Computed values

Compound  System  Method  Remark  Result
gas-phase reaction HfCl4 + SiH3OH → Hf(OSiH3)Cl3 + HCl  second reactant: a molecular model of a lone silanol, in its smallest model; surface modeled: silica  PW6B95-D3(BJ)//ωB97X-D3(BJ)  not checked against measurements  activation enthalpy at 298 K (from separated reactants, singlet path) -4.5 kJ/mol
gas-phase reaction TiCp2Cl2 + H2O → TiCp2Cl(OH) + HCl  -  r2SCAN-D4//PBE0-D3(BJ)  not checked against measurements; the barrier from the reactants' complex may be much higher  activation enthalpy at 298 K (one step, from separated reactants) 77.4 kJ/mol